adsorbate-free TiN(100) paired with non-crystalline HfO<sub>2</sub> bearing 6.7 OH per square nanometre, initial uptake of MoO2Cl2 after the inhibitor acetylacetone (enol) (100 Pa; a layer with a one-molecule gap in each cell wherever it stays), precursor partial pressure 10 Pa by transition-state theory on r²SCAN+rVV10 (no better than guessing on published processes) (remark: this method missed its lab check on sticking probabilities; first steps on ideal surfaces, not a film's selectivity; one patch of a glass that a learned potential made; this approach missed its lab check on selectivity; uptake on HfO2 is rough; uptake on TiN(100) is rough) → log10 of the uptake rate on TiN(100) over that on HfO2 (250 °C) 0.0, log10 of the uptake rate on TiN(100) over that on HfO2 (400 °C) 0.1